compound & symmetry & method & transport spin polarization (negative if minority spins dominate) [%] \\
\hline
SnBi$_2$ intermetallic & R3m, no. 160 & r2SCAN meta-GGA & 0.0 \\